Simulation summary

When an O atom (neighbours Zn at 1.99 Å (which has 4 O), In at 2.15 Å (4 O), In at 2.18 Å (5 O), In at 2.34 Å (6 O); 1.94 Å from the defect) at an O vacancy (charge +2; the missing O was bonded to 2 In and 2 Zn; nearest metals Zn at 2.0 Å, In at 2.2 Å, In at 2.5 Å, Zn at 2.6 Å and Ga at 3.1 Å) in amorphous InGaZnO4 (1 eV broadening, energy scale calibrated to ZnO's measured peak) is calculated with r²SCAN with a full core hole (remark: such values missed their lab check; a learned potential made the glass; includes a lasting rearrangement of the glass), the leading-edge position of the O K-edge XAS at σ_abs = 0.25 Mb is 531.61 eV, the absorption-weighted mean photon energy ⟨E⟩ at the O K edge from 528 to 548 eV is 538.20 eV, the energy of the 1st of 3 peaks in the oxygen K-edge X-ray absorption spectrum is 532.9 eV, the O K-edge absorption peak energy (2nd of 3 peaks) is 538.1 eV and the O K-edge absorption peak energy (3rd of 3 peaks) is 545.2 eV.